DFT results

DFT-LDA run on Zr-Ni-Zn-Al compound Zr2Ni4ZnAl [P-3m1], (10-10) slab, thickness t = 7.0 Å finished: work function φ = 4.0 eV